Computed values

LuOF (space group P4/nmm) by r2SCAN → enthalpy of formation -4.1 eV/atom